- ZrTaCr4 in F-43m: DFT (r2SCAN) reflectance (450 nm) 63 %, reflectance (550 nm) 67 %, reflectance (633 nm) 66 %, reflectance (650 nm) 66 %
- Cr2VMoO6 in R3: r²SCAN+U mean Bader basin volume (Cr) 7.8 Å³, mean Bader basin volume (V) 7.9 Å³, mean Bader basin volume (Mo) 12.0 Å³, mean Bader basin volume (O) 11.4 Å³
- SrAlSb2 in C2/c, no. 15: r²SCAN with spin–orbit coupling valence spin splitting 0.00 meV, valence spin splitting coefficient α 0.00 eV Å, conduction spin splitting 0.00 meV, conduction spin splitting coefficient α 0.00 eV Å
- HfSb2 in P4/nmm, no. 129: DFT (r2SCAN) mean Bader charge (Hf) 1.52 e, mean Bader charge (Sb) -0.76 e
- RbTlBe2F6 in Imma, no. 74: DFT (r2SCAN) distance to the next valence band 0.54 eV
- SrVCoAs2 in I-4m2, no. 119: DFT (r2SCAN) permittivity at 633 nm (ε1) 7.9, permittivity at 633 nm (ε2) 10
- C15H13F2NO4 in P-1: r²SCAN with spin–orbit coupling valence spin splitting 0.00 meV, valence spin splitting coefficient α 0.00 eV Å, conduction spin splitting 0.00 meV, conduction spin splitting coefficient α 0.00 eV Å
- VW2Mo in P4/mmm, no. 123: DFT (r2SCAN) plasma frequency 6.56 eV, rms Fermi velocity 8.47 ×10⁵ m/s, resistivity times mean free path 10.4 ×10⁻¹⁶ Ω m², lowest plasma frequency 6.46 eV, highest plasma frequency 6.74 eV, resistivity times mean free path along best axis 9.98 ×10⁻¹⁶ Ω m²